{"formula": "the gas-phase abstraction RhF6 + GeH3 → RhF5 + GeH3F", "xc": "ωB97X-D3(BJ)", "charge on Rh in the first product from Hirshfeld population analysis [e]": 0.99, "distance between the newly bonded Ge and F atoms in the second product [Å]": 1.75, "second-product Mayer bond order for the newly created Ge–F bond": 0.92, "charge on the germanium centre in the second product by Hirshfeld partitioning [e]": 0.41}
{"formula": "the gas-phase abstraction Rh(EtCp)(chd) + CH3 → Rh(cyclo[C(CHCH3)CHCHCHCH])(chd) + CH4", "case": "chd: 1,3-cyclohexadiene", "xc": "ωB97X-D3(BJ)", "charge on Rh in the first product from Hirshfeld population analysis [e]": 0.33, "distance between the newly bonded C and H atoms in the second product [Å]": 1.10, "second-product Mayer bond order for the newly created C–H bond": 1.00, "charge on the carbon centre in the second product by Hirshfeld partitioning [e]": -0.17}